## α-Ga2O3 (space group R-3c), Na on Ga's site, charge -2, no free-carrier scattering, 1e20 defects/cm³
HSE06 (partly with r2SCAN force constants) + T-matrix and Boltzmann transport results
remark: the same calculation in r2SCAN missed its lab check on dopants that give free carriers; the defect's scattering is probably a little low
average inverse phonon lifetime due to defects at 1.5 THz: 0.81 ns⁻¹
average inverse phonon lifetime due to defects at 2 THz: 2.3 ns⁻¹
average inverse phonon lifetime due to defects at 3 THz: 15 ns⁻¹
average inverse phonon lifetime due to defects at 4 THz: 51 ns⁻¹
average inverse phonon lifetime due to defects at 6 THz: 77 ns⁻¹
average inverse phonon lifetime due to defects at 8 THz: 120 ns⁻¹

## wurtzite AlN (space group P63mc), Pt on Al's site, neutral, 3 unpaired electrons, 1e20 defects/cm³
HSE06 (partly with r2SCAN force constants) + T-matrix and Boltzmann transport results
remark: the same calculation in r2SCAN missed its lab check; leaves out scattering by the defect's spin or reorientation
average inverse phonon lifetime due to defects at 2 THz: 97 ns⁻¹
average inverse phonon lifetime due to defects at 3 THz: 97 ns⁻¹
average inverse phonon lifetime due to defects at 4 THz: 41 ns⁻¹
average inverse phonon lifetime due to defects at 6 THz: 46 ns⁻¹
average inverse phonon lifetime due to defects at 8 THz: 82 ns⁻¹
average inverse phonon lifetime due to defects at 12 THz: 100 ns⁻¹

## periclase (magnesium oxide), Br-on-O substitution, defects of charge +1 at 1 × 10²⁰ cm⁻³, no scattering by free electrons or holes
HSE06 (partly with r2SCAN force constants) + T-matrix and Boltzmann transport results
remark: the same calculation in r2SCAN missed its lab check on dopants that give free carriers; the defect's scattering is probably a little low
average inverse phonon lifetime due to defects at 2 THz: 0.70 ns⁻¹
average inverse phonon lifetime due to defects at 3 THz: 4.1 ns⁻¹
average inverse phonon lifetime due to defects at 4 THz: 22 ns⁻¹
average inverse phonon lifetime due to defects at 6 THz: 110 ns⁻¹
average inverse phonon lifetime due to defects at 8 THz: 190 ns⁻¹
average inverse phonon lifetime due to defects at 12 THz: 240 ns⁻¹

## wurtzite zinc oxide (space group P6$_3$mc), Zr-on-Zn substitution, defects of charge +2 at 1 × 10²⁰ cm⁻³, no scattering by free electrons or holes
PBEsol (partly with r2SCAN force constants) + T-matrix and Boltzmann transport results
remark: the same calculation in r2SCAN missed its lab check on dopants that give free carriers; the defect's scattering is probably a little low; the change in the bonds probably reaches beyond the atoms calculated; the longest shear waves are probably too slow
average inverse phonon lifetime due to defects at 0.5 THz: 0.56 ns⁻¹
average inverse phonon lifetime due to defects at 1 THz: 8.2 ns⁻¹

## zincblende GeSi, Mg-on-Si substitution, ordered structure, -2 charge state, defect concentration 1×10²⁰ cm⁻³, electron-phonon scattering neglected
r2SCAN + T-matrix and Boltzmann transport results
remark: this method missed its lab check on dopants that give free carriers; the change in the bonds probably reaches beyond the atoms calculated; the real, disordered material conducts heat much less well
average inverse phonon lifetime due to defects at 0.5 THz: 0.027 ns⁻¹
average inverse phonon lifetime due to defects at 1 THz: 0.49 ns⁻¹
average inverse phonon lifetime due to defects at 1.5 THz: 3.4 ns⁻¹
average inverse phonon lifetime due to defects at 2 THz: 27 ns⁻¹
average inverse phonon lifetime due to defects at 3 THz: 130 ns⁻¹
average inverse phonon lifetime due to defects at 4 THz: 71 ns⁻¹

## c-boron arsenide, P interstitial, defects of charge -1 at 1 × 10²⁰ cm⁻³, no scattering by free electrons or holes
PBEsol (partly with r2SCAN force constants) + T-matrix and Boltzmann transport results
remark: the same calculation in r2SCAN missed its lab check on dopants that give free carriers; from a small supercell, whose images affect the defect strongly
average inverse phonon lifetime due to defects at 1.5 THz: 0.57 ns⁻¹
average inverse phonon lifetime due to defects at 2 THz: 2.3 ns⁻¹
average inverse phonon lifetime due to defects at 3 THz: 34 ns⁻¹
average inverse phonon lifetime due to defects at 4 THz: 110 ns⁻¹
average inverse phonon lifetime due to defects at 6 THz: 80 ns⁻¹
average inverse phonon lifetime due to defects at 8 THz: 75 ns⁻¹

## zincblende indium arsenide, As vacancy, defects of charge +1 at 1 × 10²⁰ cm⁻³, no scattering by free electrons or holes
r2SCAN + T-matrix and Boltzmann transport results
remark: this method missed its lab check on dopants that give free carriers; the defect's scattering is probably a little low; the host's gap nearly or wholly closes in this functional; a lower structure may have been missed; this charge state may not be the stable one
average inverse phonon lifetime due to defects at 0.5 THz: 0.76 ns⁻¹
average inverse phonon lifetime due to defects at 1 THz: 76 ns⁻¹
average inverse phonon lifetime due to defects at 1.5 THz: 60 ns⁻¹
average inverse phonon lifetime due to defects at 2 THz: 74 ns⁻¹

## diamond-cubic germanium, Na interstitial, defects of charge +1 at 1 × 10²⁰ cm⁻³, no scattering by free electrons or holes
PBEsol (partly with r2SCAN force constants) + T-matrix and Boltzmann transport results
remark: the same calculation in r2SCAN missed its lab check on dopants that give free carriers; the host's gap nearly or wholly closes in this functional
average inverse phonon lifetime due to defects at 0.5 THz: 0.0098 ns⁻¹
average inverse phonon lifetime due to defects at 1 THz: 0.21 ns⁻¹
average inverse phonon lifetime due to defects at 1.5 THz: 2.2 ns⁻¹
average inverse phonon lifetime due to defects at 2 THz: 24 ns⁻¹
average inverse phonon lifetime due to defects at 3 THz: 70 ns⁻¹
average inverse phonon lifetime due to defects at 4 THz: 25 ns⁻¹

## diamond (carbon), substitutional F dopant, charge 0, 1 unpaired e⁻, defect conc. 1E20/cm³
PBEsol (partly with r2SCAN force constants) + T-matrix and Boltzmann transport results
remark: the same calculation in r2SCAN missed its lab check; leaves out scattering by the defect's spin or reorientation; from a small supercell, whose images affect the defect strongly
average inverse phonon lifetime due to defects at 4 THz: 0.72 ns⁻¹
average inverse phonon lifetime due to defects at 6 THz: 5.9 ns⁻¹
average inverse phonon lifetime due to defects at 8 THz: 170 ns⁻¹
average inverse phonon lifetime due to defects at 12 THz: 160 ns⁻¹
average inverse phonon lifetime due to defects at 16 THz: 130 ns⁻¹
average inverse phonon lifetime due to defects at 24 THz: 110 ns⁻¹

## alpha-Al2O3 (space group R-3c), F on O's site, charge +1, no free-carrier scattering, 1e20 defects/cm³
r2SCAN + T-matrix and Boltzmann transport results
remark: this method missed its lab check on dopants that give free carriers; the defect's scattering is probably a little low
average inverse phonon lifetime due to defects at 2 THz: 0.15 ns⁻¹
average inverse phonon lifetime due to defects at 3 THz: 0.82 ns⁻¹
average inverse phonon lifetime due to defects at 4 THz: 2.9 ns⁻¹
average inverse phonon lifetime due to defects at 6 THz: 21 ns⁻¹
average inverse phonon lifetime due to defects at 8 THz: 48 ns⁻¹
average inverse phonon lifetime due to defects at 12 THz: 78 ns⁻¹

## cubic gallium arsenide, Cl-on-As substitution, defects of charge +2 at 1 × 10²⁰ cm⁻³, no scattering by free electrons or holes
PBEsol (partly with r2SCAN force constants) + T-matrix and Boltzmann transport results
remark: the same calculation in r2SCAN missed its lab check on dopants that give free carriers; the defect's scattering is probably a little low
average inverse phonon lifetime due to defects at 0.5 THz: 0.16 ns⁻¹
average inverse phonon lifetime due to defects at 1 THz: 3.7 ns⁻¹
average inverse phonon lifetime due to defects at 1.5 THz: 57 ns⁻¹
average inverse phonon lifetime due to defects at 2 THz: 46 ns⁻¹
average inverse phonon lifetime due to defects at 3 THz: 67 ns⁻¹
average inverse phonon lifetime due to defects at 4 THz: 110 ns⁻¹

## zinc-blende InP (space group F-43m), Be on In's site, charge -1, no free-carrier scattering, 1e20 defects/cm³
HSE06 (partly with r2SCAN force constants) + T-matrix and Boltzmann transport results
remark: the same calculation in r2SCAN missed its lab check on dopants that give free carriers; the defect's scattering is probably a little low
average inverse phonon lifetime due to defects at 0.5 THz: 0.045 ns⁻¹
average inverse phonon lifetime due to defects at 1 THz: 0.88 ns⁻¹
average inverse phonon lifetime due to defects at 1.5 THz: 6.0 ns⁻¹
average inverse phonon lifetime due to defects at 2 THz: 27 ns⁻¹
average inverse phonon lifetime due to defects at 3 THz: 64 ns⁻¹

## β-silicon nitride, Hf-on-Si substitution, uncharged defects, concentration 1×10^20 cm^-3
HSE06 (partly with r2SCAN force constants) + T-matrix and Boltzmann transport results
remark: the same calculation in r2SCAN missed its lab check; this method makes the pure crystal's conductivity far too high
average inverse phonon lifetime due to defects at 2 THz: 17 ns⁻¹
average inverse phonon lifetime due to defects at 3 THz: 510 ns⁻¹
average inverse phonon lifetime due to defects at 4 THz: 410 ns⁻¹
average inverse phonon lifetime due to defects at 6 THz: 120 ns⁻¹
average inverse phonon lifetime due to defects at 8 THz: 150 ns⁻¹
average inverse phonon lifetime due to defects at 12 THz: 130 ns⁻¹

## indium gallium zinc oxide (space group R3m), B-on-Zn substitution, ordered structure, +1 charge state, defect concentration 1×10²⁰ cm⁻³, electron-phonon scattering neglected
HSE06 (partly with r2SCAN force constants) + T-matrix and Boltzmann transport results
remark: the same calculation in r2SCAN missed its lab check on dopants that give free carriers; the defect's scattering is probably a little low; the real, disordered material conducts heat much less well
average inverse phonon lifetime due to defects at 0.5 THz: 0.053 ns⁻¹
average inverse phonon lifetime due to defects at 1 THz: 1.1 ns⁻¹
average inverse phonon lifetime due to defects at 1.5 THz: 9.6 ns⁻¹
average inverse phonon lifetime due to defects at 2 THz: 110 ns⁻¹
average inverse phonon lifetime due to defects at 3 THz: 76 ns⁻¹
average inverse phonon lifetime due to defects at 4 THz: 99 ns⁻¹

## sphalerite zinc selenide, Sn-on-Zn substitution, defects of charge +2 at 1 × 10²⁰ cm⁻³, no scattering by free electrons or holes
r2SCAN + T-matrix and Boltzmann transport results
remark: this method missed its lab check on dopants that give free carriers; the defect's scattering is probably a little low; the change in the bonds probably reaches beyond the atoms calculated
average inverse phonon lifetime due to defects at 0.5 THz: 0.037 ns⁻¹
average inverse phonon lifetime due to defects at 1 THz: 0.79 ns⁻¹
average inverse phonon lifetime due to defects at 1.5 THz: 8.0 ns⁻¹
average inverse phonon lifetime due to defects at 2 THz: 63 ns⁻¹
average inverse phonon lifetime due to defects at 3 THz: 29 ns⁻¹

## BN (space group F-43m), vacancy on N's site, charge +3, no free-carrier scattering, 1e20 defects/cm³
r2SCAN + T-matrix and Boltzmann transport results
remark: this method missed its lab check on dopants that give free carriers; the defect's scattering is probably a little low; a lower structure may have been missed; this charge state may not be the stable one
average inverse phonon lifetime due to defects at 3 THz: 0.47 ns⁻¹
average inverse phonon lifetime due to defects at 4 THz: 1.5 ns⁻¹
average inverse phonon lifetime due to defects at 6 THz: 8.4 ns⁻¹
average inverse phonon lifetime due to defects at 8 THz: 28 ns⁻¹
average inverse phonon lifetime due to defects at 12 THz: 130 ns⁻¹
average inverse phonon lifetime due to defects at 16 THz: 230 ns⁻¹